DFT results

Calculations on the 193Ir nuclear gamma resonance (NGR) spectrum of Ir3Ru [Pm-3m, No. 221] with r2SCAN meta-GGA yield an isomer shift against Ir metal (Ir) of 0.42 mm/s.
With r2SCAN meta-GGA, we obtain for NiCr5S8 [P-1] an electrons per atom (filled shells, Ni 3d) of 8.6, a band centre from the Fermi level (filled shells, Ni 3d) of -2.72 eV, an electrons per atom (filled shells, Cr 3d) of 4.7, a band centre from the Fermi level (filled shells, Cr 3d) of -2.98 eV, an electrons per atom (filled shells, S 3p) of 4.7 and a band centre from the Fermi level (filled shells, S 3p) of -4.16 eV.
With r2SCAN meta-GGA, we obtain for GaFe8NbTa2 [P3m1, No. 156] a resistivity times mean free path along worst axis of 22.8 ×10⁻¹⁶ Ω m² and a spin polarisation of current of -24 %.
With r2SCAN meta-GGA, we obtain for CuPd4Se8 [F-43m] an absorption of a small sphere in water (400 to 700 nm) of 17 μm²/μm³ and an absorption of a small sphere in water (700 to 1350 nm) of 4.2 μm²/μm³.
Calculations on ZnYAsS [R-3m, No. 166] with r2SCAN shifted to the HSE06 gap yield a refractive index at 589 nm (across c) of 3.76 and a refractive index at 589 nm (along c) of 3.43.
With r2SCAN meta-GGA, we obtain for YGa4 [P21/m] a mean Bader basin volume (Y) of 17.0 Å³ and a mean Bader basin volume (Ga) of 20.3 Å³.
Calculations on Al4CaSi2O11 [Cc, No. 9] with r2SCAN meta-GGA yield an energy above hull of 77 meV/atom, a cohesive energy of 6.36 eV/atom and a density of 3.91 g/cm³.
With r2SCAN+rVV10, we obtain for RbBaInBr6 [P-31c] a field gradient Vzz (Br) of 23.8 ×10²¹ V/m², a field gradient's asymmetry (Br) of 0.31, a quadrupole coupling size (Br) of 178 MHz and a highest NQR line (Br) of 90.3 MHz.
Calculations on Cu2PtFe [I-4m2, No. 119] with r2SCAN meta-GGA yield a log moment slope with log volume of 0.30 and a hydrostatic bulk modulus of 188 GPa.
With r2SCAN+rVV10, we obtain for Mn2MgTe4 [Fd-3m, No. 227] a states at the Fermi level per eV per atom of its element (Mn 3d) of 0.24, a states at the Fermi level per eV per atom of its element (Te 5s) of 0.014 and a states at the Fermi level per eV per atom of its element (Te 5p) of 0.54.
With r2SCAN meta-GGA, we obtain for La3NiPt2 [Pnma] a calculated band gap with spin-orbit coupling of 0.00 eV.
With r2SCAN meta-GGA, we obtain for Ga5CuPtLa [Imm2, No. 44] an interband ε2 (3 eV) of 15 and an interband ε2 (5 eV) of 7.7.
Calculations on Zn2AgSr [Pmn21, No. 31] with r2SCAN meta-GGA yield a permittivity at 633 nm (ε1) of -12 and a permittivity at 633 nm (ε2) of 12.
Calculations on CaScNi2Ga [Imm2] with r2SCAN meta-GGA yield a quadrupole coupling size (Sc) of 13.7 MHz, a highest NQR line (Sc) of 2.87 MHz, a field gradient Vzz (Ni) of -4.20 ×10²¹ V/m², a field gradient's asymmetry (Ni) of 0.91, a quadrupole coupling size (Ni) of 16.5 MHz and a highest NQR line (Ni) of 9.30 MHz.
Calculations on Li3GaF6 [C2/c] with r2SCAN meta-GGA yield a distance to the next valence band of 0.00 eV.
With r2SCAN+rVV10, we obtain for CsMgRuCl6 [P312] a quadrupole coupling size (Mg) of 1.13 MHz, a highest NQR line (Mg) of 0.324 MHz, a field gradient Vzz (Ru) of 16.6 ×10²¹ V/m², a field gradient's asymmetry (Ru) of 0.81, a quadrupole coupling size (Ru) of 185 MHz and a highest NQR line (Ru) of 50.4 MHz.
With r2SCAN meta-GGA, we obtain for ZnNi14Cr [P4/mmm, No. 123] a mean Bader charge (Cr) of 0.83 e, a mean Bader charge (Ni) of -0.08 e and a mean Bader charge (Zn) of 0.33 e.
Calculations on Nb13In2 [P-1] with r2SCAN meta-GGA (remark: metallic, and in good metals electrons carry most of the heat) yield a bulk over shear modulus of 3.88, a longitudinal sound speed of 5.00 km/s, a transverse sound speed of 2.19 km/s, a mean sound speed of 2.47 km/s, a Debye temperature of 279 K and a minimum lattice thermal conductivity of 0.75 W/(m K).
Calculations on CoNb3(PO4)6 [P1] with r2SCAN+U yield a site moments (Co) of 3.14 μB.
With r2SCAN meta-GGA, we obtain for K2CuFeC6N6 [C2/m, No. 12] an electrons per atom (filled shells, K 3p) of 6.0, a band centre from the valence band top (filled shells, K 3p) of -13.02 eV, an electrons per atom (filled shells, Cu 3d) of 9.2, a band centre from the valence band top (filled shells, Cu 3d) of -2.50 eV, an electrons per atom (filled shells, Fe 3d) of 6.8 and a band centre from the valence band top (filled shells, Fe 3d) of -1.57 eV.
With r2SCAN meta-GGA, we obtain for In3Pd12Zr [P4/mmm, No. 123] an interband ε2 (0.5 eV) of 66, an interband ε2 (0.75 eV) of 41, an interband ε2 (1 eV) of 26, an interband ε2 (1.25 eV) of 22, an interband ε2 (1.5 eV) of 29 and an interband ε2 (2 eV) of 36.
With r2SCAN+rVV10, we obtain for C9H20Br4ClN [I-4] a quadrupole coupling size (Br) of 625 MHz, a highest NQR line (Br) of 313 MHz, a field gradient Vzz (Cl) of 1.01 ×10²¹ V/m², a field gradient's asymmetry (Cl) of 0.00, a quadrupole coupling size (Cl) of 2.00 MHz and a highest NQR line (Cl) of 0.999 MHz.
With r2SCAN meta-GGA, we obtain for PtNi4La2Ge3 [P-4m2, No. 115] an elastic constant (C11) of 181 GPa, an elastic constant (C12) of 80.2 GPa, an elastic constant (C13) of 115 GPa, an elastic constant (C33) of 167 GPa, an elastic constant (C44) of 43.6 GPa and an elastic constant (C66) of 25.1 GPa.
With r2SCAN meta-GGA, we obtain for Ga3Zr4Hf2C3 [C2/c, No. 15] a mean Bader basin volume (Hf) of 13.8 Å³, a mean Bader basin volume (Zr) of 14.0 Å³, a mean Bader basin volume (Ga) of 24.7 Å³ and a mean Bader basin volume (C) of 14.4 Å³.
Calculations on KSb2F7 [P21/c] with r2SCAN+rVV10 yield an elastic constant (C44) of 14.6 GPa, an elastic constant (C55) of 14.5 GPa, an elastic constant (C66) of 7.3 GPa, an elastic constant (C15) of -1.8 GPa, an elastic constant (C25) of 4.1 GPa and an elastic constant (C35) of -1.0 GPa.
With r2SCAN+rVV10, we obtain for BiSn2Rb2As [P3m1, No. 156] an electron mass (in the ab plane) of 0.27 m_e and an electron mass (along c) of 1.2 m_e.
Calculations on eta-phase Co3W3C with r2SCAN meta-GGA yield a density of 14.6 g/cm³.
With r2SCAN meta-GGA, we obtain for Ni5Si2P3 [Pbca, No. 61] a plasma frequency of 2.52 eV, a rms Fermi velocity of 3.18 ×10⁵ m/s, a resistivity times mean free path of 26.6 ×10⁻¹⁶ Ω m², a lowest plasma frequency of 1.68 eV, a highest plasma frequency of 3.29 eV and a resistivity times mean free path along best axis of 17.1 ×10⁻¹⁶ Ω m².
Calculations on PtPdCa [Imma, No. 74] with r2SCAN meta-GGA yield a plasma frequency of 4.33 eV, a rms Fermi velocity of 4.57 ×10⁵ m/s, a resistivity times mean free path of 12.9 ×10⁻¹⁶ Ω m², a lowest plasma frequency of 3.79 eV, a highest plasma frequency of 4.90 eV and a resistivity times mean free path along best axis of 10.5 ×10⁻¹⁶ Ω m².
With r2SCAN meta-GGA, we obtain for Pt2Ge3 [P63/mmc, No. 194] a mean Bader basin volume (Pt) of 21.2 Å³ and a mean Bader basin volume (Ge) of 15.5 Å³.
With r2SCAN meta-GGA, we obtain for Np2SrLiO8 [C2/m, No. 12] a formation energy of -2.84 eV per atom.
Calculations on GaAg2Mg6 [Immm, No. 71] with r2SCAN meta-GGA yield a states at the Fermi level per eV per atom of its element (Ag 4d) of 0.027, a states at the Fermi level per eV per atom of its element (Ga 4s) of 0.066 and a states at the Fermi level per eV per atom of its element (Ga 4p) of 0.47.